RPBE//rev-vdW-DF2 predicts that EtCp ligand dissociation, Al(CH₃CH(CH₂)CH₃)2(EtCp)* → Al(CH₃CH(CH₂)CH₃)2* + (EtCp)*, on the Al-terminated Ni₂Al₃(10-11) surface (remark: this method puts whole depositions too far uphill; an adsorbate's ring lies on the surface, and has nearly left its metal) has a reaction energy (each species adsorbed separately) of -0.77 eV.

r2SCAN on r2SCAN+rVV10 geometries predicts that a Si atom (in Cl5Si2; bonded to 2 Cl and Si, and to O of the surface) of the adsorbed product of the step O-H* + Si2Cl6 → O-Si(SiCl3)Cl2* + HCl (SiCl3 = trichlorosilyl) on hydroxylated w-ZnO(10-10), 3.0 OH_t + 3.0 OH_b + 3.0 H₂O per nm² (surface coverage 0.75 nm⁻²) (remark: the product may have lower forms) has a Bader charge of Si (ground state) of 2.46 e, a Bader charge of Si (with the core hole, counting its charge) of 1.69 e and an adsorbate's gain of Bader electrons with the core hole (which overstates the charge transfer) of 0.27.

r2SCAN+rVV10 gives a short-circuited metal-insulator-metal stack (metal: Mo(110), insulator: wurtzite Al₀.₆₇Sc₀.₃₃N(0001)) (8 cation planes thick, ordered alloy with zigzag chains of the rarer cation, bcc Mo strained to fit the film, abrupt single-domain model, polarized from bottom to top, with one N vacancy in the layer of cation plane 6 from the bottom, one per 83 Å², neutral cell) (remark: not checked against measurements) a vacancy formation energy (relative to N2 at 0 K, uncorrected) of 4.67 eV, a number of electrons that the defect gives the bottom electrode's own atoms (Bader) of 0.16 and a number of electrons that the defect gives the top electrode's own atoms (Bader) of 0.08.

r²SCAN gives an In atom (bonded to 5 O; to 6 O without the defect; 2.52 Å from the defect) at an O vacancy (charge +2; the missing O was bonded to 4 In; nearest metals In at 2.1 Å, In at 2.2 Å, In at 2.5 Å, In at 2.6 Å and Zn at 3.4 Å) in amorphous indium gallium zinc oxide with an atomic ratio of In:Ga:Zn = 10:1:1 (remark: such values missed their lab check, which had only other elements; a learned potential made the glass; the sign means little, as η is near 1) a quadrupole coupling C_Q of ¹¹⁵In of -123 MHz and a field-gradient asymmetry η of 0.96.

r2SCAN on HSE06 geometries predicts that N_{O}–N_{O} in hexagonal La₂O₃ (charge -1, spin 1/2, on the O site with 6 La at a mean 2.73 Å and the O site with 4 La at a mean 2.39 Å, about Cs symmetry, nucleus: N with 6 La at 2.73 to 2.79 Å, 1 O at 3.07 Å and 1 N at 3.12 Å, part of the defect and with the most spin) (remark: this charge is never the stable one; in a test radical the isotropic part was over 25% off the all-electron value) has an isotropic ¹⁴N hyperfine coupling a of 36.7 MHz and an axial ¹⁴N hyperfine coupling b (A∥ = a + 2b) of 34.7 MHz.

harmonic transition-state theory on optB88-vdW//rev-vdW-DF2 gives Si₃H₈* dissociation to SiH₃SiH₂SiH₂* and H* on the Ni/Si-terminated NiSi(111) surface at a preadsorbed Cl coverage of 6.9 nm⁻² (slab area 1.16 × 10⁻¹⁴ cm² per cell) (remark: the same calculation in rev-vdW-DF2 missed its lab check on clean surfaces' barriers; an adsorbed state may be short-lived) a log10 of the forward rate constant in s⁻¹ (200 °C) of 8.9, a log10 of the forward rate constant in s⁻¹ (300 °C) of 9.5 and a log10 of the forward rate constant in s⁻¹ (400 °C) of 10.0.

r2SCAN with HSE06 band edges gives the Ptᵢ defect in ordered Hf₀.₅Zr₀.₅O₂ [No. 65] (remark: a lower state may be missing; such peaks were too low in GaN) an emission peak if radiative (electron capture at charge +1) of 1.30 eV.

r2SCAN+rVV10 gives dangling bond on a silicon atom with two Si and one O nearest neighbors, in the vicinity of the HfO₂/Si(001) interface (0.4 Å into the Si from interface 1, the upper (001) face of Si against HfO2, total charge 0, reaction: Si• + HCl → Si-Cl + H) (remark: one path at one site in one model; the released atom ends up bonded, not free; the start was held apart, and is no minimum; the path dips below its end; the products have a lower arrangement; not checked against measurements) a reaction energy (final less initial state) of -0.88 eV.

PBEsol on HSE06 geometries gives N_{O}–Ga_{Al} in α-Al₂O₃ (charge 0, spin 1/2, about C1 symmetry, nucleus: Al with 5 O at 1.86 to 2.00 Å and 1 N at 1.89 Å, 1.89 Å from the atom with the most spin) a quadrupole coupling eQVzz/h of ²⁷Al of -6.26 MHz and a net spin on the atom (in its Voronoi cell) of 0.002 electrons.

LAK on r2SCAN geometries gives an O atom (bonded to 4 In at 2.15 to 2.34 Å) in amorphous indium zinc oxide with an atomic In:Zn ratio of 5:1 (pristine, quenched model 4) (remark: such values missed their lab check; a learned potential made the glass) a quadrupole coupling C_Q of ¹⁷O of 1.70 MHz.

r2SCAN+rVV10 gives a freestanding HfO₂ membrane with (001) faces and 6 cation layers, derived from the monoclinic P21/c polymorph (bare 2×1 supercell of 53 Å² with 2 In substituting for Hf and 1 O vacancy, dopants in cation layer 2 from the surface) (remark: not checked against measurements) a mean effective coordination number of In of 5.25, a mean bond length of In of 2.146 Å, a mean Bader charge of In of 1.94 e, a shortest distance from In to In of 3.77 Å, a shortest distance from In to O vacancy of 2.09 Å and a mean change in the bond vectors far from the dopants of 0.03 Å.

r2SCAN with half a core hole gives a hydroxyl's O at interstitial H (charge +1) in amorphous InGaZnO4 (remark: such values missed their lab check; a learned potential made the glass; some sites aren't minima in HSE06; some sites include a lasting rearrangement of the glass) a shift of the centroid of the O K-edge absorption (relative to the same atom without the defect, mean over the 4 sites where it's bonded to 2 In) of 1.42 eV, a shift of the centroid of the O K-edge absorption (relative to the same atom without the defect, mean over the 7 sites where it's bonded to 2 In and 1 Ga) of 1.38 eV and a shift of the centroid of the O K-edge absorption (relative to the same atom without the defect, mean over the 9 sites where it's bonded to 1 In and 1 Ga) of 1.44 eV.

LC-ωPBE-D3(BJ)/SMD//B3LYP-D4 gives the aqueous cleavage of the Si-O bond of Si(OH)3-OSi(OH)2F (a cluster model of SiO2) by acid hydrolysis with H3O⁺ (3 further explicit waters, etchant at 1 mol/L, associative path) (remark: this method missed its lab check; a structure keeps a stray imaginary mode; probably too high, as the hydronium must stay beside the bond) a Gibbs energy of the third transition state relative to the separated reactants (Si-O breaks and H transfer, 25 °C) of 89.9 kJ/mol.

HSE06 on r2SCAN geometries gives a Ga atom (with a share of the trapped electrons; neighbours O at 1.91, 1.98 and 1.99 Å; nearest metal Zn at 2.44 Å; 1.62 Å from the defect) at an O vacancy holding one H (charge -1; as H on metal; the missing O was bonded to 1 Ga and 3 Zn; nearest metals Ga at 1.6 Å, Zn at 1.8 Å, Zn at 2.1 Å, Zn at 2.7 Å and Ga at 3.2 Å) in amorphous gallium zinc oxide with an atomic Ga:Zn ratio of 1:5 (remark: such values missed their lab check; a learned potential made the glass; metals trap two of the electrons, and in HSE06 such forms are almost never as stable as charge +1) a quadrupole coupling C_Q of ⁷¹Ga of -28.9 MHz and a field-gradient asymmetry η of 0.68.

r²SCAN gives Al on Ge's site next to F on O's site in α-quartz GeO2 [P3121] (charge 0) a Bader charge of Ge (mean over 2 atoms 3.5 Å from the defect's centre) of 2.51 e, a Bader charge of O (one atom 3.6 Å from the defect's centre) of -1.26 e, a Bader charge of O (one atom 3.7 Å from the defect's centre) of -1.24 e, a Bader charge of O (one atom 3.8 Å from the defect's centre) of -1.26 e and a Bader charge of O (one atom 4.1 Å from the defect's centre) of -1.26 e.

PBEsol on r2SCAN geometries predicts that Be on Ti's site in Ti2CN [I41/amd] (an ordered alloy) (remark: not checked against measurements) has a solution energy (against bulk Be and bulk Ti) of 3.79 eV.